First-principles data

crystal  case  theory  remark  result
bare C54-TiSi2(001)  surface Ti atom (bonded to 8 Si, and to N of the adsorbate; level with the adsorbate-free surface's top heavy atom) beside intact adsorbed pyridine, coverage 0.64 per nm²  r2SCAN ΔSCF on r2SCAN+rVV10 geometries  its lab check passed, but had no case like this; the thin slab distorts; the surface is metastable, as it has a lower form  Ti 2p3/2 relative binding energy (substrate line set to zero) 0.59 eV; initial-state contribution to the Ti 2p3/2 core-level shift relative to the substrate peak 0.92 eV; ΔBE_final(Ti 2p3/2) vs. substrate peak -0.33 eV
bare TiN(100) surface  surface Ti atom (bonded to 5 N, and to C of the adsorbate; 0.1 Å above the adsorbate-free surface's top heavy atom) beside intact adsorbed pyridine, adsorbate coverage of 0.86 per nm²  RPBE ΔSCF on r2SCAN+rVV10 geometries  its lab check passed, but had no case like this  Ti 2p3/2 relative binding energy (substrate line set to zero) 0.19 eV
pristine anatase TiO2(101)  surface Ti atom (bonded to 6 O; 1.4 Å below the surface's top heavy atom; one of 6 alike)  HSE06 ΔSCF on r2SCAN+rVV10 geometries  less sure for a transition metal in a compound  Ti 2p3/2 relative binding energy (substrate line set to zero) 0.00 eV